Simulation summary

1. HfMn2P2 in I4/mmm: PET-OMat-S (machine-learned potential) elastic constant C44 105.3 GPa, Poisson's ratio (Hill average) 0.289, longitudinal speed of sound in a polycrystal 6.006 km/s, transverse speed of sound in a polycrystal 3.271 km/s, elastic Debye temperature 460.7 K